Simulation summary

crystal & space group & system & method & result \\
\hline
sulvanite-type copper vanadium telluride & P-43m, No. 215 & temperature: 300, mass of: V, mass: 181.0 & Boltzmann equation in r²SCAN, with V's mass set to 181 & r2SCAN Boltzmann-transport lattice thermal conductivity κ$_{lat}$ at room temperature, averaged over x, y and z, with the mass of one element artificially changed 5.82 W m-1 K-1; lattice thermal conductivity along the most conductive direction at room temperature (BTE, r2SCAN, atomic mass of one element changed) 5.82 W m-1 K-1; minimum over directions of the lattice thermal conductivity κ$_l$ at room temperature from r2SCAN Boltzmann transport with mass substitution on one element 5.82 W m-1 K-1; lattice thermal conductivity anisotropy κ$_{max}$/κ$_{min}$ at room temperature with one element's mass changed (BTE, r2SCAN) 1.00; isotopically pure average lattice thermal conductivity at room temperature (r2SCAN, BTE, one element's mass changed) 5.89 W m-1 K-1; r²SCAN BTE mode-averaged phonon linewidth normalized by frequency at room temperature with mass substitution on one element 1.10 % \\
Cr3Si-type Mo$_3$Pt & - & - & r2SCAN & ΔE$_f$ -0.1 eV/atom \\